SrGa₄Al₃ in P4/mmm, tetragonal by DFT (r2SCAN) -> small-sphere absorption in water over the 400–700 nm range 9.9 μm²/μm³, small-sphere absorption in water over the 700–1350 nm range 2.8 μm²/μm³
MoMnB2 in Amm2 by DFT (r2SCAN) -> volume per atom 9.6 Å³/atom
Y5ZrCu4 in P4/mmm by DFT (r2SCAN) -> NN Y–Cu separation 2.98 Å, NN Y–Zr separation 3.39 Å
La₂HgGe₂ in P4/mbm, tetragonal by DFT (r2SCAN) -> calculated band gap 0.00 eV
La₁₂Zn₅Sn in Immm, orthorhombic by DFT (r2SCAN) -> N(EF) 1.01 per eV per atom
LaNiC in P4₂/mmc, tetragonal by DFT (r2SCAN) -> imaginary part of the dielectric constant due to interband transitions at 3 eV 10, imaginary part of the dielectric constant due to interband transitions at 5 eV 5.5
Dy₃Ru₂Ge₃ in Cmcm, orthorhombic by DFT (r2SCAN) -> lightness in the CIE L*a*b* color space 72, a* (CIELAB colour) 2, CIE 1976 b* coordinate 1, chroma in the CIE L*a*b* colour space 2
CoRh₄Ga₅ in P4/mmm, tetragonal by DFT (r2SCAN) -> mean Bader effective charge QB of Co -0.25 e, mean Bader effective charge QB of Rh -0.68 e, mean Bader effective charge QB of Ga 0.59 e
Ca8Bi5I in I-4 by r2SCAN+rVV10 -> volume per atom 31.9 Å³/atom
Mg₂RuIn in Imm2, orthorhombic by DFT (r2SCAN) -> lightness in the CIE L*a*b* color space 75, a* (CIELAB colour) -1, CIE 1976 b* coordinate -1, chroma in the CIE L*a*b* colour space 1
LiBiBO₃ in P1̄, triclinic by DFT (r2SCAN) -> energy above hull (E_hull) 84 meV/atom, energy of cohesion 5.08 eV per atom, volumetric mass density 5.59 g/cc, E_form (SOC) -1.937 eV per atom
MgTi2Pt3 in P4/mmm by DFT (r2SCAN) -> total magnetic moment per atom 0.00 Bohr magnetons per atom
La₃Ag₂N in Cmmm, orthorhombic by DFT (r2SCAN) -> single-crystal elastic constant C44 21.2 GPa, single-crystal elastic constant C55 34.0 GPa, single-crystal elastic constant C66 21.2 GPa
CsLi2ScI6 in R-3 by r2SCAN+rVV10 -> effective hole mass parallel to the ab plane 1.2 m0
SrCeV2O8 in I-4m2 by DFT (r2SCAN) -> n-type DOS effective mass 39 m0, 300 K effective density of conduction-band states NC 6.1e+21 cm⁻³, energy distance from the lowest conduction band to the next 0.00 eV, mh* 3.9 m0, m*_DOS,h 7.2 m0, effective density of states in the valence band at 300 K 4.8e+20 cm⁻³
Fr₂SeF₆ in P3̄m1, trigonal by r2SCAN shifted to the HSE06 gap -> RI (long-wavelength limit) 1.67, ε∞ 2.79, index of refraction n for 589 nm light 1.70, long-wavelength Δn 0.013, double refraction for 589 nm light 0.012, νd 38